Simulation summary

cubic AlIn7As8 in No. 216 by r2SCAN -> dimensionless Fröhlich hole–LO-phonon coupling strength 0.23, Fröhlich coupling constant αe 0.059
rock-salt ScN in Fm-3m by r2SCAN -> dimensionless Fröhlich hole–LO-phonon coupling strength 0.60, Fröhlich coupling constant αe 0.50
tetragonal CdSiSb2 in No. 122 by r2SCAN -> dimensionless Fröhlich hole–LO-phonon coupling strength 0.065, Fröhlich coupling constant αe 0.037
orthorhombic TaCaO2N in No. 26 by r2SCAN -> dimensionless Fröhlich hole–LO-phonon coupling strength 3.0, Fröhlich coupling constant αe 1.8
tetragonal AlInSb2 in No. 122 by r2SCAN -> dimensionless Fröhlich hole–LO-phonon coupling strength 0.15, Fröhlich coupling constant αe 0.064
MgSO4 in Cmcm by r2SCAN -> dimensionless Fröhlich hole–LO-phonon coupling strength 5.2, Fröhlich coupling constant αe 2.4
orthorhombic ZrHfO4 in No. 65 by r2SCAN -> dimensionless Fröhlich hole–LO-phonon coupling strength 3.3, Fröhlich coupling constant αe 2.6
orthorhombic Cu8GeS6 by r2SCAN -> dimensionless Fröhlich hole–LO-phonon coupling strength 1.3, Fröhlich coupling constant αe 0.61